Simulation summary

| Formula | Symmetry | Case | Method | Remark | Net spin moment of the cell [μB] | Largest spin moment on one atom [μB] |
|---|---|---|---|---|---|---|
| ramsdellite TiO2 | Pnma | P substituting for O (site 1 of 2), 1 in 16 | r2SCAN | - | 1 | 0.488 |
| CdAl4P4Se | R3m | neutral P vacancy (site 2 of 4), 40-atom cell | WC | doubtful: the moment doesn't fit the electron count, so bands are partly filled on this k-mesh | 0.556 | 0.104 |
| VCsS3 | P-1, No. 2 | cesium-site barium, x_Ba = 16.7% | HSE12s | doubtful: the run may have ended in a false, metastable or unconverged electronic or spin state | 3 | 1.708 |
| ordered Ga0.625Al0.375P | Cm, No. 8 | phosphorus-site germanium (site 4 of 8), substitution level 1/16 | MGGAC | doubtful: the moment doesn't fit the electron count, so bands are partly filled on this k-mesh | 0.795 | 0.191 |